Formula & Space group & Case & Functional & Remark & Result \\
\hline
surface-hydroxylated anatase TiO2(001) (4.7 OH_t/nm²) & - & surface O atom (bonded to 2 Ti, and to Mo of the adsorbate; 0.9 Å below the adsorbate-free surface's top heavy atom) beside intact adsorbed MoF6, at a coverage of 0.78/nm² & PBEsol ΔSCF on r2SCAN+rVV10 geometries & its lab check passed, but had no case like this; the real surface's full reconstruction is left out; at best metastable, as a reacted form is lower & core-level O 1s binding energy (from the vacuum level of the adsorbate-free surface, calibrated to one measured line) 536.96 eV; core-level O 1s binding-energy shift (relative to the substrate's own line) 1.27 eV \\
aqueous cleavage of the Si-O bond of Si(OH)3-OSO2OH (a cluster model of SiO2 in sulfuric acid) by OH⁻ with N(CH3)4⁺ & - & associative mechanism, 3 additional explicit waters, preformed etchant complex at 1 mol/L & ωB97M-V/C-PCM//B3LYP-D4 & this method missed its lab check; the change with temperature is unreliable; rough, as its top isn't a saddle & log10 of the Eyring rate per bond in s⁻¹ (80 °C, 1 mol/L of preassociated etchant) 3.8 \\
amorphous In-Ga-Zn-O (In:Ga:Zn = 2:1:1) & - & O atom (bonded to 2 In, 1 Ga and 1 Zn; 3.30 Å from the defect) at two interstitial H from a split H2 (charge 0; as one H on metal and a hydroxyl; the metals nearest to either H are In at 1.7 Å, Zn at 2.5 Å, Ga at 2.6 Å, In at 2.6 Å and Ga at 3.0 Å) & LAK on r2SCAN geometries & such values missed their lab check; a learned potential made the glass; the structure isn't a minimum in HSE06 & quadrupole coupling C_Q of ¹⁷O -0.91 MHz \\
gaseous MgCpPh⁻ & - & doublet, anion of: (cyclopentadienyl)(phenyl)magnesium & ωB97X-D3(BJ) & - & Hirshfeld charge on the Mg atom 0.13 e; Hirshfeld charge on the cyclopentadienyl ligand -0.55 e; Hirshfeld charge on the phenyl ligand -0.58 e; Hirshfeld spin population on the Mg atom 0.70; Hirshfeld spin population on the cyclopentadienyl ligand 0.16; Hirshfeld spin population on the phenyl ligand 0.15 \\
bixbyite In2O3 & Ia-3 & Ga on In's site next to a vacancy of In, on the In site with 6 O neighbours at a mean 2.19 Å and the In site with 6 O neighbours at a mean 2.19 Å, net spin 3 μB at charge +2 and 2 μB at charge +1 & DD-r2SCAN & the same atoms are lower as another defect & transition level above valence band (+2/+1) 1.10 eV; transition level below conduction band (+2/+1) 2.42 eV \\
sixth intermediate in the aqueous cleavage of the Si-N bond of Si(NH2)2(OH)-NH2 (a cluster model of silicon nitride) by HF with H3PO4 & - & 3 further explicit waters, etchant at 1 mol/L, its parts already together, associative path; at this point: adduct & B3LYP-D4/C-PCM & - & Si-N distance (bond to the leaving group) 1.942 Å; Si-F distance (new bond) 1.708 Å; angle between the new bond and the bond to the leaving group 87 degrees \\
one adsorbed niobium atom at a step with a triangular microfacet (B type) on the (0001) surface of ruthenium & - & - & r2SCAN+rVV10 & this method missed its lab check on barriers; the slab's magnetism may be an artefact & hopping barrier on the upper terrace 0.512 eV; hopping barrier along the step's foot 0.557 eV; barrier for descending the step by a hop, from its upper edge 0.996 eV; Ehrlich-Schwoebel barrier by a hop (descent saddle less terrace saddle) 0.746 eV; barrier for descending the step by exchange, from its upper edge 0.502 eV; Ehrlich-Schwoebel barrier by exchange (descent saddle less terrace saddle) 0.253 eV \\
α-cristobalite SiO2(101) with 2.4 OSiMe3 and 2.4 OH per nm² & - & surface C atom (bonded to 3 H, and to S of the adsorbate; 1.8 Å below the adsorbate-free surface's top heavy atom) beside reacted SOCl2 (turned into CH3Cl2OS (with CH3 from the slab, on Si)), coverage 0.61 per nm² & r2SCAN ΔSCF on r2SCAN+rVV10 geometries & its lab check passed, but had no case like this; one of several forms of this termination; other products may be lower & core-level C 1s binding energy (from the vacuum level of the adsorbate-free surface, calibrated to one measured line) 290.17 eV \\
dissociation of adsorbed RuCl2 into adsorbed RuCl and Cl on the Al/Ru-terminated RuAl(110) surface & - & - & rev-vdW-DF2 & the barrier may be too low, as DFT didn't follow the whole path & Ru-Cl distance in the transition state (breaking bond) 3.33 Å; magnitude of the transition state's imaginary frequency (rigid slab) 30 cm-1; net Bader charge on the adsorbate in the transition state -1.23 e; zero-point correction to the forward barrier -0.01 eV \\
amorphous Ga-Zn-O with Ga:Zn = 1:1 & - & Ga atom (bonded to 6 O; to 5 O without the defect; 3.26 Å from the defect) at an O vacancy (charge +2; the missing O was bonded to 2 Ga and 1 Zn; nearest metals Zn at 1.6 Å, Ga at 2.2 Å, Ga at 2.6 Å, Zn at 3.2 Å and Ga at 3.3 Å) & DFT-r2SCAN & not checked against measurements; a learned potential made the glass; includes a lasting rearrangement of the glass; without the cell's charged background, about 0.2 eV higher per unit of positive charge; with the core hole its sign may differ & initial-state Ga 1s binding-energy shift (relative to its element's mean in the defect-free film) -0.34 eV; initial-state Ga 1s binding-energy shift (relative to the same atom without the defect) -0.42 eV \\
otherwise clean AlN(10-10) & - & reaction C2H5* + H* → C2H6(g) (recombinative desorption) at two top atoms that face each other across a trough (Al-C2H5 and N-H), 1.23 nm² supercell & rev-vdW-DF2//r2SCAN+rVV10 & r2SCAN+rVV10 missed its lab check on barriers; the saddle covers only part of the step & activation barrier (from the start of the path) 1.11 eV; overall barrier (largest rise from any state to a later one, desorption included) 1.11 eV \\
O_i in the interfacial region of Al2O3 on Si(001) & - & 0.6 Å into the Si from interface 2, the lower (001) face of Si against Al2O3, bonded to 2 Si at charge 0, bonded to 2 Al at charge -2, Fermi level at the VBM of Si, against O2 molecules & DFT-HSE06 & one site in one model; its depth differs with its charge; not checked against measurements & formation energy (charge -1) -1.49 eV \\